DFT results

CaLaAuZn (#216) was studied in OFR2, where its calculated bandgap energy equals 0.00 eV. Within HSE12, a (010) film of PtPd4Bi (about 8 Å thick (on the ordered crystal's own axes)) is found to have a calculated bandgap energy of 0.00 eV. Within DFT (PBEsol), the (110) surface plane of Hf₅ZrCo₄ (#123) (8.9 Å film) is found to have a calculated bandgap energy of 0.00 eV. Within HSEsol, the (112̄0) surface plane of TlCdSbCl₆ (#149) (3.4 Å film) is found to have a calculated bandgap energy of 3.13 eV. Within hybrid DFT (HSE06), a (110)-cut slab of Ta₃MnRu₂ (about 9 Å thick, with V for the outermost Mn) is found to have a calculated bandgap energy of 0.00 eV. Within hybrid DFT (HSE06), the (112̄0) surface plane of Co₅Cu (#187) (6.2 Å film) is found to have a calculated bandgap energy of 0.00 eV. When bulk CdI2 (phase not stated) is measured, the band gap is 3.5 eV. Within HISS, a 2D sheet of CdI₂ (#166) (2 layers) is found to have a calculated bandgap energy of 3.72 eV. A sheet of CdMn2Br6 (P-31m) (1 layer) was studied in LAK, where its calculated bandgap energy equals 3.18 eV.